Calculated properties

Compound & Symmetry & Case & Functional & Remark & Result \\
\hline
CSi₉ & R3m & - & PET-MAD-S 1.6 (machine-learned potential) & - & elastic tensor component C44 58.51 GPa; ν_VRH 0.246; Vickers hardness (empirical model) 9.154 GPa; speed of sound (longitudinal, polycrystalline) 8.613 km/s; aggregate shear-wave velocity V_S 5.000 km/s; elastic Debye temperature θ_D 628.8 K \\
Sn2Ge4SiC & Fmm2 & +0.8% uniaxial strain along [001] & GFN1-xTB (tight binding) & - & mean atomic volume 22 Å^3/atom \\
AgRu₂ & I4/mcm & - & DFT-PBEsol & - & formation energy per atom 1.0 eV/atom \\
ordered AgCl₀.₇₅Br₀.₂₅ & I4̄2m & - & DFT-PBEsol & - & lowest Γ-point phonon frequency excluding acoustic modes (imaginary reported as negative) 15.77 cm-1 \\
Ca3GaO & Pm-3m & -1.6% biaxial strain in the (001) plane & DFT-PBEsol & - & D(E) averaged from about 0.2 eV below to about 0.2 eV above E_F 0.704 states/eV per atom \\
Ag8B3C & Pm-3m & - & mBEEF & doubtful: the cell and its end members may not have kept one structure & alloy formation enthalpy from the Fm3̄m parent compounds Ag₂B and Ag₂C -4.117 meV per atom \\
MgLuZn & P6̄2m & - & rev-vdW-DF2 & - & mean atomic volume 21 Å^3/atom \\
Ga5As2Sb3 & R-3m & on the lattice of In5As2Sb3 & MACE-MPA-0 (machine-learned potential) & without LO-TO splitting & highest optical phonon frequency at Γ 132 cm-1 \\
AlBN₂ & R3m & at 4.5 GPa & DFT (r2SCAN) & - & lowest Γ-point phonon frequency excluding acoustic modes (imaginary reported as negative) 317.2 cm-1; directionally averaged lattice thermal conductivity κ_L at 300 K 32.62 W/mK; basal-plane (⊥ c) lattice thermal conductivity at T = 300 K 27.09 W/mK; κ_l,avg (300 K, no isotope scattering) 33.04 W/mK \\
SnCGeSi₅ & Pmm2 & - & DFT (r2SCAN) & - & mean separation ⟨d⟩ between carbon and its 4 closest neighbors 2.060 Å \\
Au & Fm-3m & -3% biaxial strain in the (111) plane & DFT (LDA) & doubtful & strain energy per atom 23.06 meV per atom \\
HgLaScCd & F4̄3m & - & hybrid DFT (HSE06) & - & mean atomic volume 26 Å^3/atom \\